DFT results

HfRhZnAl (F-43m) by DFT-r2SCAN -> reflection dip wavelength λ_dip 540 nm, reflectivity at the dip wavelength 41 %
rhombohedral RhSe (R3m, #160) by DFT-r2SCAN -> reflection dip wavelength λ_dip 620 nm, reflectivity at the dip wavelength 48 %
Sr2Cu4As3P (P-4m2) by DFT-r2SCAN -> reflection dip wavelength λ_dip 560 nm, reflectivity at the dip wavelength 25 %
hexagonal Pt6Ca2Ge3 (P-62m, #189) by DFT-r2SCAN -> reflection dip wavelength λ_dip 580 nm, reflectivity at the dip wavelength 46 %
SrNiBi2 (C2/m) by r²SCAN+rVV10 -> reflection dip wavelength λ_dip 440 nm, reflectivity at the dip wavelength 33 %
tetragonal BiIn4Mg5 (P4/mmm, #123) by DFT-r2SCAN -> reflection dip wavelength λ_dip 480 nm, reflectivity at the dip wavelength 74 %
monoclinic Sc6P2S (P21/c, #14) by DFT-r2SCAN -> reflection dip wavelength λ_dip 460 nm, reflectivity at the dip wavelength 33 %
tetragonal LaCaSe2 (I41/amd, #141) by r²SCAN+rVV10 -> reflection dip wavelength λ_dip 480 nm, reflectivity at the dip wavelength 9 %